Compound, Symmetry, Theory, Remark, Enthalpy of mixing ΔH_mix from the P6322 end members BaAl2O4 and BaIn2O4 [meV per atom]
Ba2Al3InO8, P3, r²SCAN, doubtful: the cell and its end members may not have kept one structure, 8.812